* hydroxylated monoclinic ZrO$_2$(-111) surface (4.5 bridging OH/nm²), surface O atom (bonded to H and Zr, and to Hf of the adsorbate; 0.5 Å above the adsorbate-free surface's top heavy atom) beside intact adsorbed HfF4, areal coverage of 0.75 per square nanometer: r2SCAN+rVV10 (remark: a bond of the surface opens) O–H bond length 0.96 Å, O–Zr bond length 2.18 Å, surface–adsorbate O–Hf bond length 2.17 Å
* amorphous Al2O3 with 7.2 OH per nm², surface O atom (bonded to H and Al, and to Ta of the adsorbate; level with the adsorbate-free surface's top heavy atom) beside intact adsorbed Ta(NtBu)(NEt2)3, coverage 0.45 per nm²: r2SCAN+rVV10 (remark: one small patch, and a learned potential made the glass; the surface is metastable, as it has a lower form; at best metastable, as a reacted form is lower) O–H bond length 0.96 Å, O–Al bond length 1.77 Å, surface–adsorbate O–Ta bond length 2.31 Å
* amorphous Ta2O5 with 4.7 OH per nm², surface O atom (bonded to H and Ta, and to Ta of the adsorbate; 2.2 Å below the adsorbate-free surface's top heavy atom) beside the adsorbed product of the step O-H* + Ta(NtBu)(NEt2)3 → O-Ta(NtBu)(NEt2)2* + HNEt2, coverage 0.79 per nm²: r2SCAN+rVV10 (remark: one small patch, and a learned potential made the glass; the surface is metastable, as it has a lower form; the product may have lower forms) O–H bond length 0.97 Å, O–Ta bond length 2.10 Å, surface–adsorbate O–Ta bond length 2.16 Å
* (0001) face of hexagonal-phase La$_2$O$_3$ after hydroxylation, with OH at an areal density of 10.0 nm⁻², O atom (in C7H12HfNO; bonded to H and Hf, and to La of the surface; accepting an H bond from O) of the adsorbed product of the step O-Hf(C5H5)(NMe2)2* + H2O → O-Hf(C5H5)(NMe2)(OH)* + HNMe2 (earlier: HfCp(NMe2)3 binds at O-H and loses NMe2 as HNMe2), areal coverage of 0.83 per square nanometer: r2SCAN+rVV10 (remark: one of several forms of this termination; the surface is metastable, as it has a lower form; the product may have lower forms) O–H bond length 0.96 Å, O–Hf bond length 2.12 Å, r(O_ads–La_surf) 2.73 Å, H···A hydrogen-bond length (accepted from O) 1.99 Å, vertical distance above the highest heavy atom of the adsorbate-free surface 0.8 Å